[r2SCAN+rVV10//rev-vdW-DF2] Al(N(CH3)2)2F/Al3Ta(110) (Al-terminated) (remark: the same calculation in rev-vdW-DF2 missed its lab check on binding energies): harmonic Gibbs free energy of adsorption at 10 Pa and 200 °C = -1.79 eV, harmonic Gibbs free energy of adsorption at 10 Pa and 300 °C = -1.47 eV, harmonic Gibbs free energy of adsorption at 10 Pa and 400 °C = -1.15 eV
[ωB97M-V/C-PCM//B3LYP-D4] H3O⁺-assisted HF attack on SiH(OSiH3)2–OSiH3 (molecular model of hydrogen silsesquioxane) in water with cleavage of the Si–O bond, 3 additional explicit water molecules, 1 M preassociated etchant, associative pathway (remark: this method missed its lab check; in ωB97M-V/SMD it lies below a neighboring minimum, so is no barrier from that side): relative free energy of TS2 at 25 °C (Si-O cleavage, separated reactants taken as zero) = 52.4 kJ/mol